C11H15CuCl2N2O2 in P1, at 4 GPa
functional: r2SCAN+D3(BJ)
remark: doubtful: two programs disagree under rVV10
shortest H nearest-neighbour distance: 0.976 Å

C4H9N5 in C2/c
functional: HSE06+D3
shortest H nearest-neighbour distance: 1.065 Å
longest H–X distance (X = first-shell neighbor): 1.092 Å

C6H6O4 in P21
functional: r2SCAN+D3(BJ)
shortest H nearest-neighbour distance: 1.078 Å
longest H–X distance (X = first-shell neighbor): 1.094 Å

C18H10Cl2N2O4 in P21/c
functional: r2SCAN+D3(BJ)
remark: doubtful: a label or description may not fit the structure that was computed
shortest H nearest-neighbour distance: 1.080 Å
longest H–X distance (X = first-shell neighbor): 1.084 Å

C7H8S in P21
functional: r2SCAN+D3(BJ)
shortest H nearest-neighbour distance: 1.082 Å
longest H–X distance (X = first-shell neighbor): 1.349 Å